Simulation summary

Crystal & Symmetry & System & Functional & Remark & Arrhenius activation energy at 300 °C of the net-transport (not tracer) diffusivity of Cu (along b) [eV] & Log10 of the net-transport (not tracer) diffusivity of Cu in cm²/s at 100 °C (along b) & Log10 of the net-transport (not tracer) diffusivity of Cu in cm²/s at 300 °C (along b) & Log10 of the net-transport (not tracer) diffusivity of Cu in cm²/s at 400 °C (along b) \\
\hline
AlCu3 & No. 59 & 0.2 atomic percent excess aluminum, in the setting with a shorter than b & PBEsol + transition-state theory with r2SCAN vibrations & the same calculation in r2SCAN missed its lab check on diffusion in compounds; leaves out a mechanism that could be faster; a lower path may exist & 1.78 & -25.9 & -17.5 & -15.2 \\